{"formula": "HfZrNb4C2N4", "sg": "C2/m", "xc": "PBEsol", "volume per atom [Å³/atom]": 11}
{"formula": "NbVN2", "sg": "Pmm2", "case": "substitutional Sb impurity at the Nb site, Sb doping level: 25%", "xc": "WC", "remark": "doubtful: the average over energy may be far from the value at the Fermi level itself, and can even change the other way", "DOS near EF (about ±0.4 eV) [states/eV per atom]": 0.230}
{"formula": "PdPt3Ge2Si2", "sg": "Pm", "xc": "PBEsol", "mass density [g/cm3]": 11.99, "mean NN distance [Å]": 2.453, "lattice parameter along the a axis [Å]": 5.660, "b [Å]": 3.614, "unit-cell edge length c [Å]": 12.09, "β (conventional cell) [deg]": 90.03}
{"formula": "Cs2Pb2I3ClBr2", "sg": "Fmmm", "xc": "PBE+D3", "volume per atom [Å³/atom]": 46}
{"formula": "scandium aluminate (ScAlO3)", "sg": "R3c", "xc": "PBE", "remark": "doubtful: it includes the strain energy of another functional's geometry", "E_f [eV atom⁻¹]": -3.3}
{"formula": "orthorhombic silicon disulfide", "sg": "Ibam", "case": "substitutional Sn impurity at the Si site, sublattice concentration 1/16", "xc": "r2SCAN+D3(BJ)", "energy of substitution [eV]": 1.5}
{"formula": "SnGeF4", "sg": "C2221", "xc": "PBEsol", "average distance between Ge and its 4 nearest neighbours [Å]": 2.042}
{"formula": "In2GaTe3", "sg": "P-3m1", "case": "substitutional Si impurity at the Ga site, sublattice concentration 1/4", "xc": "WC", "DOS near EF (about ±0.4 eV) [states/eV per atom]": 0.452}
{"formula": "rock salt barium oxide", "case": "neutral Ba-site vacancy, supercell of 32 atoms", "xc": "PBE+D4", "net spin magnetic moment per cell [μB]": 1.974, "maximum spin magnetic moment on a single atom [μB]": 0.208}
{"formula": "Cu2SnBi", "sg": "P-6m2", "case": "As substituting for Sn, 1 in 8", "xc": "AM05", "DOS near EF (about ±0.4 eV) [states/eV per atom]": 0.388}
{"formula": "SnBi", "case": "(100)-oriented film, about 9 Å thick, with germanium in place of the outermost tin", "xc": "PBE", "work function [eV]": 4.2}
{"formula": "SrHg", "sg": "Pm-3m", "case": "Ag substituting for Hg, 1 in 16", "xc": "r2SCAN", "energy of substitution [eV]": 0.7}
{"formula": "AuAsO3", "sg": "C2/c", "xc": "r2SCAN+D3(BJ)-ATM", "remark": "doubtful: it includes the strain energy of another functional's geometry", "E_f [eV atom⁻¹]": -0.7}
{"formula": "BiSbTe3", "sg": "R3m", "xc": "rVV10", "lattice parameter along the a axis [Å]": 4.439, "unit-cell edge length c [Å]": 31.16}
{"formula": "NbWMoSi6", "sg": "Fmm2", "case": "(100) facet, d_slab = 9.1 Å", "xc": "PBEsol", "work function [eV]": 4.2}
{"formula": "CdI2-type magnesium iodide", "xc": "PET-OMAD-S+D3(BJ) (machine-learned potential)", "elastic constant C44 [GPa]": 8.82, "Poisson's ratio (Voigt–Reuss–Hill average)": 0.258}
{"formula": "La2Zn6Sn2Ge", "sg": "Amm2", "xc": "r2SCAN", "mass density [g/cm3]": 7.040, "mean NN distance [Å]": 2.690, "lattice parameter along the a axis [Å]": 4.273, "b [Å]": 13.73, "unit-cell edge length c [Å]": 7.883, "average distance between Ge and its 5 nearest neighbours [Å]": 2.593}
{"formula": "Ge3SiO8", "sg": "P2/m", "xc": "rVV10", "harmonic mean of the directional hole effective masses [m₀]": 1.350}
{"formula": "chalcopyrite silver gallium sulfide", "sg": "I-42d", "case": "(110) facet, d_slab = 6.0 Å", "xc": "PBEsol", "IP [eV]": 6.0}
{"formula": "stishovite (silica)", "sg": "P42/mnm", "case": "(001) facet, d_slab = 6.7 Å", "xc": "PBE", "IP [eV]": 6.9, "measured": "SiO2 (amorphous): ionisation energy 9.4 eV"}
{"formula": "B6N5P", "sg": "Cm", "case": "C substituting for N (site 3 of 5), 1 in 15", "xc": "PBE", "lattice parameter along the a axis [Å]": 10.07, "b [Å]": 2.628, "unit-cell edge length c [Å]": 6.513, "average nearest-neighbor distance at the 4-coordinate dopant site [Å]": 1.597, "ΔV/V (per-atom volumes) [%]": 0.211}
{"formula": "Sc2InAl3N6", "sg": "P31m", "case": "substitutional C impurity at the N site (next to 3 Al and 1 In), sublattice concentration 1/18", "xc": "PBE", "theoretical maximum gap around the Fermi energy [eV]": 2.078, "theoretical energy gap between occupied and unoccupied states [eV]": 0.248}
{"formula": "SrAuSi3", "sg": "I4mm", "case": "neutral Si vacancy (4-fold site), under +0.75% of biaxial strain in the (001) plane (on the ordered crystal's own axes), 25-atom cell, from the pure elements", "xc": "PET-OMat-S (machine-learned potential)", "ΔEf [eV]": 0.2}
{"formula": "InGaNAs", "sg": "R3m", "xc": "PET-MAD-S 1.6 (machine-learned potential)", "remark": "without LO-TO splitting", "highest Γ-point phonon frequency [cm-1]": 556}